First-principles data

* amorphous HfO2 with 6.7 OH/nm², tetrakis(ethylmethylamido)hafnium adsorbed on a full inhibitor layer of ethanol (bound by EtOH + OH* → C2H5O* + H2O; 5.9 per nm²), less one molecule per cell,, cell footprint 1.19 nm²: r²SCAN+rVV10 (remark: crowded by its periodic images; one patch of a glass that a learned potential made) shortest distance from the molecule's H to an inhibitor's H 2.18 Å, height of the precursor's Hf above the undisturbed layer's top heavy atom 1.1 Å, net Bader charge of the adsorbed molecule 0.01 e